When Si substituting for N (next to 6 Sc) in GaSc3N4 (space group P4/mmm) (25% Si) is calculated with LDA, the theoretical E<sub>LUMO</sub> − E<sub>HOMO</sub> is 0.000 eV.
When a substitutional iron impurity at the molybdenum site in WMoS<sub>3</sub>Se (space group P3m1) (1/4 substitution) is calculated with PBE+D3(BJ), the theoretical E<sub>LUMO</sub> − E<sub>HOMO</sub> is 0.000 eV.
We ran PBEsol on graphite (carbon) (space group P6<sub>3</sub>/mmc) and found that its theoretical E<sub>LUMO</sub> − E<sub>HOMO</sub> is 0.000 eV.
We ran HSE06 on a substitutional chromium impurity at the tin site in Cd<sub>2</sub>Sn<sub>2</sub>GeO<sub>8</sub> (space group P-1) (1/4 substitution) and found that its theoretical E<sub>LUMO</sub> − E<sub>HOMO</sub> is 2.189 eV, its net μ<sub>spin</sub> per cell is 2 μB and its maximum local spin moment is 2.163 μB.
When Co substituting for Si (site 2 of 3) in Ge2Si3 (space group C2/m) (8.33% Co) is calculated with GFN1-xTB (tight binding), the theoretical E<sub>LUMO</sub> − E<sub>HOMO</sub> is 0.000 eV.
We ran PW91 on Bi<sub>4</sub>P<sub>2</sub>Te<sub>5</sub>Se (space group P3m1) and found that its theoretical E<sub>LUMO</sub> − E<sub>HOMO</sub> is 0.060 eV.
We ran PBE0+D3(BJ) on a substitutional zinc impurity at the gallium site in InGaO<sub>3</sub> (space group R3c) (25% Zn doping) and found that its theoretical E<sub>LUMO</sub> − E<sub>HOMO</sub> is 0.000 eV, its net μ<sub>spin</sub> per cell is 1 μB and its maximum local spin moment is 0.204 μB.
We ran PBE+D3(BJ) on a substitutional indium impurity at the silicon site (site 2 of 2) in SiC (carborundum) (space group Cmc2<sub>1</sub>) (25% In-doped, under +2% (11-20) epitaxial strain) and found that its theoretical E<sub>LUMO</sub> − E<sub>HOMO</sub> is 0.000 eV.
When a substitutional sulfur impurity at the phosphorus site in Al<sub>2</sub>NP (space group R3m) (14.3% S doping) is calculated with PBE+D3, the theoretical E<sub>LUMO</sub> − E<sub>HOMO</sub> is 0.000 eV.
When a neutral tellurium vacancy (next to 3 Bi and 3 Sb) in BiSbTe<sub>3</sub> (space group R3m) (cell size N<sub>atoms</sub> = 35) is calculated with PBE+D3(BJ), the theoretical E<sub>LUMO</sub> − E<sub>HOMO</sub> is 0.000 eV.
We ran LDA on a substitutional chlorine impurity at the selenium site (next to 4 Pb and 2 Sn) in PbSn<sub>4</sub>Se<sub>5</sub> (space group I4/mmm) (10% Cl doping) and found that its theoretical E<sub>LUMO</sub> − E<sub>HOMO</sub> is 0.000 eV.
When a substitutional bismuth impurity at the strontium site in SrGaGeH (space group P3m1) (1/9 substitution) is calculated with r2SCAN, the theoretical E<sub>LUMO</sub> − E<sub>HOMO</sub> is 0.000 eV.